Calculated properties

PBEsol run on WMoCuAl5 (No. 123) finished: density of electronic states g(E) within roughly 0.4 eV on either side of the Fermi level = 0.189 states/eV per atom
MACE-MPA-0 (machine-learned potential) run on Sc3IrO7 (No. 20), neutral scandium-on-iridium antisite, 44-atom cell, from the pure elements (remark: not the ground state) finished: E_f = -5.93 eV
r2SCAN+SOC run on Cu2GeSTe2 (No. 44) finished: calculated bandgap = 0.00 eV
r2SCAN run on Ti2MoGe6 (No. 21), (0 0 1) facet, 20.1 Å film finished: calculated bandgap = 0.00 eV